Calculated properties

Compound	Functional	Remark	Result
Al(111) [Fm3̄m]/MoSe₂(0001) [P6₃/mmc]	r2SCAN+rVV10	this method failed a lab check: work of separation	W_sep 0.44 J/m2
BaO₂(001) [I4/mmm]/Si₃N₄(101̄0) [P6₃/m]	r2SCAN+rVV10	-	W_sep 1.89 J/m2; shortest film–substrate distance 1.57 Å; interface dipole barrier -2.31 eV
Re(0001)/β-YF3-type YF₃(001) interface	r2SCAN+rVV10	this method failed a lab check: a work of adhesion's change between two substrates	W_sep 0.75 J/m2; interfacial work of adhesion (bounded above by 2γ of the metal) 0.75 J/m2; contact angle 140 deg
Ag₂BaS₂(0001) [P3̄m1]/ThSe₂(001) [Pnma]	r2SCAN+rVV10	-	W_sep 1.03 J/m2; shortest film–substrate distance 2.77 Å; interface dipole barrier -0.24 eV
TiO₂(112) [I4₁/amd]/InGaP₂(112) [P4̄m2] [zincblende (110)]	r2SCAN+rVV10	-	W_sep 0.52 J/m2; shortest film–substrate distance 1.65 Å; interface dipole barrier 0.78 eV
CaMg₂Sb₂(0001) [P3̄m1]/Ge₂Sb₂Te₅(0001) [P3̄m1]	r2SCAN+rVV10	-	W_sep 0.39 J/m2; shortest film–substrate distance 2.93 Å; interface dipole barrier -0.07 eV
SrO₂(001) [I4/mmm]/CuCl(100) [F4̄3m]	r2SCAN+rVV10	-	W_sep 0.38 J/m2; shortest film–substrate distance 2.33 Å; interface dipole barrier -0.52 eV
Sr₂Sn(001) [Pnma]/LiCl(100) [Fm3̄m]	r2SCAN+rVV10	-	W_sep 0.39 J/m2; shortest film–substrate distance 2.76 Å; interface dipole barrier 0.45 eV